compound; symmetry; theory; average phonon frequency of the Ba atoms [cm^-1]; average phonon frequency of the Zr atoms [cm^-1]; average phonon frequency of the O atoms [cm^-1]; average phonon frequency of the F atoms [cm^-1]
Zr3BaO4F6; Fm-3m; r²SCAN; 110; 238; 483; 287